First-principles data

r²SCAN+U run on 6H-Ba3NiRu2O9, (10-11) surface plane, top layer half a plane of Ni, then Ba2O6, from the bulk band edges finished: VBM depth below vacuum = 4.60 eV
HSE06 hybrid DFT run on titanium oxybromide (TiOBr) in Pmmn, No. 59, (001) surface plane, top layer Br, then Ti, from the bulk band edges finished: EA = 4.14 eV
r2SCAN meta-GGA run on Na2CrO4·4H2O in P2_1/c, No. 14, (011) surface plane, top layer H, then half a plane of O, half a plane of O, H, NaH2 and OH2 finished: surface energy γ = 0.31 J m⁻²
r²SCAN with HSE06 band edges run on AlV3O9 in C2/c, Si on Al's site (remark: further charges may be stable) finished: ZPL energy for hole capture by the 0 charge state = 3.04 eV, Franck–Condon relaxation energy on hole trapping by the 0 charge state = 0.50 eV, ⟨ħω⟩ (h⁺ capture, initial q = 0) = 101 meV, lower bound on the electron–phonon coupling strength (Huang–Rhys S) for hole capture at defect charge 0 = 5.0, classical barrier for nonradiative hole capture in charge state 0 = 3.21 eV, photoluminescence peak energy for radiative recombination of a valence-band hole with the defect in charge state 0 = 2.54 eV